First-principles data

cubic Li3SbS4 (space group P-43m, cubic), -0.5% (001) biaxial strain
functional: SCAN+rVV10
energy relative to the unstrained cell: 0.222 meV/atom
mean in-plane stress, positive in tension: -0.248 GPa